Computed values

PET-MAD-S 1.6 (machine-learned potential) run on ordered Hf₂Te₂.₅S₀.₅ (C2/m, monoclinic) (remark: without LO-TO splitting) finished: ω_max(Γ) = 398 cm^-1